Calculated properties

Interstitial vanadium diffusion in 3C-silicon carbide (path: the lowest for long-range travel, charge +2) was studied in r2SCAN (remark: a change of spin could lower the barrier; a rival form or path lies close; not checked against measurements), where its pressure derivative of the migration barrier, dE_m/dP equals 2.4 Å³, its minimum ∂Em/∂ε_biax over orientations, (001) plane, tensile strain positive equals -116 meV/%, its dE_m/dε for in-plane biaxial strain, (001) plane (ε > 0 in tension, max. over orientations) equals 16 meV/%, its minimum strain derivative of the migration barrier over orientations, uniaxial stress along [110] (tensile strain positive) equals -148 meV/% and its highest change in migration barrier per unit tensile strain over all orientations, uniaxial stress along [110] equals 109 meV/%.

V_Al at the Al core of the 30° Shockley partial dislocation in aluminum arsenide (AlAs) (F-43m, cubic) (Burgers vector 1/6⟨112⟩, line along ⟨110⟩, glide plane (111), core structure: glide set, with its core atoms paired along the line, one defect per 16.1 Å of line) was studied in HSE06 on r²SCAN geometries (remark: the same calculation in r2SCAN missed its lab check in Si; the core shifts or is rebuilt, so it depends on the defects' spacing; includes the potential of a charged line, which depends on the cell), where its binding energy to the dislocation (positive = attractive) for a mid-gap Fermi level, charge state +1 at the core and -2 in the bulk equals 2.94 eV, its dislocation binding energy of the defect with charge +1, positive if attractive equals 3.46 eV and its dislocation binding energy of the defect with charge -1, positive if attractive equals 2.41 eV.

Fe migration by the vacancy mechanism in WC (P-6m2) (on W's site, paired with a vacancy of W) was studied in PBEsol on r²SCAN geometries, where its magnetic moment of Fe in the lowest-energy state equals 0 μ_B.

Interstitial beryllium neighboring phosphorus incorporated on the nitrogen sublattice in gallium nitride (GaN) (charge +1, spin 1/2, about Cs symmetry, nucleus: Be with 2 N at 1.73 Å, 1 P at 2.09 Å and 5 Ga at 2.23 to 2.42 Å, part of the defect and with the most spin) was studied in HSE06 (remark: this charge is never the stable one), where its isotropic part of the beryllium-9 hyperfine coupling tensor equals -74.6 MHz, its ⁹Be anisotropic hyperfine parameter b (A∥ = a + 2b) equals -4.63 MHz, its e²qQ/h (⁹Be) equals 0.47 MHz, its quadrupolar asymmetry parameter ηQ equals 0.10, its spin density integrated over the atom's Voronoi cell equals 0.351 electrons and its site-projected net spin of s character (PAW sphere) equals 0.053 electrons.

Within HSE06 on r²SCAN geometries, a Ga atom (bonded to 5 O; 3.07 Å from the defect) at interstitial H (charge +1; as a hydroxyl; nearest metals Zn at 2.2 Å, Zn at 2.6 Å, Ga at 2.7 Å, Ga at 2.8 Å and In at 2.9 Å) in amorphous phase of In-Ga-Zn-O with 1:2:1 cation stoichiometry (remark: such values missed their lab check; a learned potential made the glass) is found to have a NQCC C_Q for Ga-71 of 18.4 MHz.

Within LAK on r²SCAN geometries, an O atom (bonded to 1 Ga and 2 Zn at 1.81 to 1.95 Å) in Ga-Zn-O in the amorphous phase (Ga:Zn at. ratio 1:2) (defect-free, melt-quenched sample 3) (remark: such values missed their lab check; a learned potential made the glass) is found to have a ¹⁷O quadrupolar coupling constant C_Q of 5.00 MHz.

Within LC-ωPBE-D3(BJ)/SMD//B3LYP-D4, the transformation of B(NH2)2(NHB(NH2)2) into BF(NH2)2 and B(NH2)3 by reaction with HF under aqueous conditions (1 molar in pure water, molecules treated as undissociated, explicit solvent omitted) (remark: checked against only a few measurements; the continuum hydrates HF too weakly) is found to have a reaction Gibbs energy ΔrG at 25 °C of -69.7 kJ/mol.

Within G0W0@ωB97X-D3(BJ)//ωB97X-D3(BJ), gaseous GeH(OH) (name: hydrido(hydroxo)germanium) (remark: not checked against measurements) is found to have a binding energy of occupied level 6, counted from the highest, with levels of like energy grouped of 30.8 eV.

Within r²SCAN+rVV10, W(NtBu)2(NMe2)2 adsorbed on hydroxylated β-Ga2O3(010), with 5.8 terminal OH and 5.8 bridging OH per nm² (coverage 0.49 × 10¹⁴ cm⁻², molecular state) (remark: at best metastable, as a reacted form is lower in r2SCAN+rVV10) is found to have a shortest adsorbate–surface W–O distance of 2.15 Å, a shortest adsorbate–surface N–Ga distance of 2.15 Å, a d_min(H···N) for O-H···N hydrogen bonds donated by the surface of 1.94 Å, a largest change in W-N bond length on adsorption of 0.259 Å and a largest change in C-N bond length on adsorption of 0.026 Å.

Within PBEsol, the W monomer on a monolayer of Ru strained pseudomorphically to Cu(111) (remark: the same calculation in r2SCAN+rVV10 missed its lab check on metal adatoms; the added element's arrangement is assumed; one such structure, met by chance) is found to have an E_ads (free-atom reference) after it has entered or rearranged the surface of -8.813 eV.

the gas-phase reaction Pt(CH3)2(cod) + AlI3 → Pt(CH3)I(cod) + Al(CH3)I2 (cod: 1,5-cyclooctadiene) was studied in ωB97M-V//ωB97X-D3(BJ), where its Eckart tunneling correction factor for the highest transition state at 100 °C equals 1, its Eckart tunneling correction factor for the highest transition state at 200 °C equals 1, its Eckart tunneling correction factor for the highest transition state at 300 °C equals 1 and its Eckart tunneling correction factor for the highest transition state at 400 °C equals 1.

A C atom (bonded to H and 2 C; one of 5 alike) of intact adsorbed aniline on hydroxylated anatase TiO2(001) surface (4.7 terminal OH/nm²) (at a coverage of 0.78/nm²) was studied in r²SCAN ΔSCF on r²SCAN+rVV10 geometries (remark: the real surface's full reconstruction is left out), where its C 1s binding energy (referenced to the vacuum level of the adsorbate-free surface, calibrated to one measured line) equals 289.91 eV.

InSb:Cd (F-43m, N_Cd = 9.0×10²⁰ cm⁻³, 6.25% of In sites) (periodic dopant array, charge state q = 0, cell fixed to the undoped r2SCAN+rVV10 lattice, no SOC) was studied in r2SCAN (remark: not checked against measurements), where its zone-folding-corrected Fermi velocity ratio vF(doped)/vF(undoped band) equals 1, its Bloch spectral weight of the unfolded band at the Fermi level EF equals 90 %, its Cd character of the band at the Fermi surface equals 2.8 % and its projected weight of the undoped band on the atom to be replaced, at the Fermi surface equals 1.4 %.

Within r²SCAN+rVV10, the etch step *Ga + *AsH + HCl(g) + H2O(g) → *Ga-Cl + *AsH-H + H2O(g) (HCl splitting its H-Cl bond over Ga and AsH, with H2O as the proton's relay) on GaAs(100)-(2×2) surface whose top layer is As dimers, each with one H (1.28 nm² slab cell) (remark: not checked against measurements) is found to have a total co-adsorption energy of the two molecules in the initial state, negative for binding of -0.77 eV, a reaction energy ΔE = E(separated products) − E(separated reactants) of -0.68 eV, an energy of reaction from the isolated reactants to the adsorbed products, without desorption of -1.05 eV and an energy change on desorption of the gaseous product of 0.38 eV.

CH3CH2O on EtCp-precovered Rh(111) (1.9 EtCp/nm²) (slab cell with a surface area of 1.57 nm²) was studied in rev-vdW-DF2, where its shortest O-Rh distance (adsorbate O, surface Rh) equals 2.14 Å, its C–H bond length in the adsorbate equals 1.10 Å, its d_C–C of the adsorbed species equals 1.52 Å and its C–O bond length in the adsorbate equals 1.43 Å.

Within rev-vdW-DF2 on r²SCAN+rVV10 geometries, a single Al atom on unsupported pristine trigonal-prismatic (1H) monolayer WSe2 at 6% equibiaxial tensile strain (remark: the same calculation in r2SCAN+rVV10 missed its lab check; at its deepest site the atom has taken the place of one W, which it pushed off) is found to have an E_bind at the most favourable binding site, free-atom reference, positive when bound of 2.15 eV.